Calculated properties

formula & system & method & remark & result \\
\hline
a-SiCN:H (39 at.% H, Si$_{36}$N$_{22}$C$_{28}$H$_{54}$) & reaction Si-CH3 + NH3 → Si-NH2 + CH4 of one molecule with one Si-CH3 bond, one representative 1.87 Å Si–C bond, first shell of attacked Si: 1 N + 3 C, of leaving C: 3 H + 1 Si at 105°, 113° and 116° from the bond, values at the reaction saddle point & r2SCAN+rVV10 & the glass is a bond-switching model & Bader charge of the attacked Si 2.88 e; Bader charge of the leaving C -0.44 e; Bader charge of the molecule's N -1.58 e; Bader charge of the transferred H 0.50 e \\
low-k organosilicate glass (SiCOH) with a 2:3 CH3:Si ratio (Si$_{27}$C$_{18}$O$_{45}$H$_{54}$ supercell) & reaction Si-O + HF → Si-F + H-O of one molecule with one Si-O bond, at one 1.63 Å bond picked for a low transition state, with the attacked Si bonded to 3 O and 1 C, and the leaving O to 2 Si at an angle of 134° to the bond, before the molecule comes & r2SCAN+rVV10 & the glass is a bond-switching model & Bader charge of the attacked Si 3.14 e; Bader charge of the leaving O -1.64 e \\